Calculated properties

Formula & Symmetry & Case & Theory & Remark & Formation energy per atom [eV atom⁻¹] & lab value \\
\hline
BiSbSe$_2$Te & - & sheet & MACE-MPA-0 (machine-learned potential) & - & -0.3 & - \\
monoclinic ordered CdGe$_{0.5}$Si$_{0.5}$O$_3$ & P2$_1$/c, #14 & - & DFT (r2SCAN) & - & -1.9 & - \\
spinel dizinc stannate & Fd$\bar{3}$m, #227 & - & DFT (r2SCAN) & doubtful: it includes the strain energy of another functional's geometry & -1.6 & - \\
orthorhombic ordered Ge$_{0.75}$Si$_{0.25}$O$_2$ & Pmmm, #47 & - & DFT (r2SCAN) & doubtful: it includes the strain energy of another functional's geometry & -2.1 & - \\
Pd3Au & Fm-3m & - & PET-MAD-S 1.6 (machine-learned potential) & - & 0.0 & - \\
tetragonal AgInI$_2$ & I4/mcm, #140 & - & DFT-PBEsol & - & -0.5 & - \\
monoclinic CoAg$_2$Cu & C2/m, #12 & - & PW91 & doubtful: it includes the strain energy of another functional's geometry & 0.4 & - \\
monoclinic ordered Sn$_{0.5}$Si$_{1.5}$GeC & Cm, #8 & - & SCAN & doubtful: it includes the strain energy of another functional's geometry & 0.4 & - \\
orthorhombic ordered AlP$_{0.5}$As$_{0.5}$ & Pmn2$_1$, #31 & - & MACE-MPA-0 (machine-learned potential) & - & -0.6 & - \\
rhombohedral TiTaRu$_4$Al$_2$ & R$\bar{3}$m, #166 & - & DFT-PBEsol & - & -0.7 & - \\
HfN & P63/mmc & - & DFT-PBEsol & - & -1.8 & HfN (Fm-3m): formation enthalpy = -371 kJ/mol \\
MnP-type nickel monosilicide & Pnma, #62 & - & DFT (LDA) & doubtful: it includes the strain energy of another functional's geometry & -0.6 & formation enthalpy = -89.6 kJ/mol (298 K) \\
rhombohedral ordered Mg$_3$Sb$_{0.5}$As$_{1.5}$ & R$\bar{3}$m, #166 & - & PET-OMat-S (machine-learned potential) & - & -0.4 & - \\
In3PbAl8 & P-3m1 & - & DFT-PBE & - & 0.2 & - \\
tetragonal Sr$_2$TiNbO$_6$ & P4/mmm, #123 & - & DFT-PBEsol & - & -3.1 & - \\
trigonal ordered InSe$_{0.5}$S$_{0.5}$ & P3m1, #156 & sheet, 1 layer & PBE+D4 & doubtful: it includes the strain energy of another functional's geometry & -0.5 & - \\
Sn$_2$GeBi$_3$Sb$_3$Se$_{12}$ & - & sheet & MACE-MPA-0 (machine-learned potential) & - & -0.3 & - \\
anhydrous sodium sulfate-V & - & - & DFT-PBE & - & -1.8 & formation enthalpy = -1387.1 kJ/mol (298.15 K) \\
rhombohedral ordered In$_{0.5}$Al$_{1.5}$O$_3$ & R3, #146 & - & DFT-PBE & doubtful: it includes the strain energy of another functional's geometry & -2.6 & - \\
trigonal Co$_2$NiSi$_6$ & P$\bar{3}$m1, #164 & - & SevenNet-l3i5 (machine-learned potential) & - & -0.5 & - \\
rhombohedral ordered Mg$_{0.5}$Cd$_{1.5}$PbO$_4$ & R$\bar{3}$m, #166 & - & PBE+D3(BJ) & doubtful: it includes the strain energy of another functional's geometry & -1.2 & - \\
rhombohedral In$_4$Ga$_4$As$_4$BiSb$_3$ & R3m, #160 & - & DFT-PBEsol & - & -0.1 & - \\
rhombohedral WSTe & R3m, #160 & sheet, 1 layer & DFT-PBE & doubtful: it includes the strain energy of another functional's geometry & -0.4 & - \\
bulk Janus 3R-MoSSe & - & sheet, 1 layer & PW91 & doubtful: it includes the strain energy of another functional's geometry & -0.8 & - \\